First-principles data

CsCl-type ScCu
functional: DFT-LDA
near-Fermi-level density of states (DOS, window half-width ≈ 0.2 eV): 0.633 states/eV per atom
Fermi velocity averaged over the Fermi surface: 5.068 10⁵ m/s

Al$_{2}$Ta$_{3}$HfC$_{2}$ (P3m1), with the lattice vectors of HfZr$_{3}$Al$_{2}$C$_{2}$
functional: DFT (PBEsol)
near-Fermi-level density of states (DOS, window half-width ≈ 0.2 eV): 0.418 states/eV per atom